* Nb2Pd3Se8 (space group No. 55), -2% biaxial strain in the (001) plane: HSE06@PBE computed min. direct gap 1.171 eV